Simulation summary

According to r²SCAN+rVV10, Cr₂Te₂S (100) [Pbcn, orthorhombic] has a vacuum work function of 4.93 eV.